DFT results

1. Bi2Te3 (bismuth(III) telluride) (R-3m), 2D sheet, 1 layer thick: r2SCAN+D4 ΔE_f -0.22 eV per atom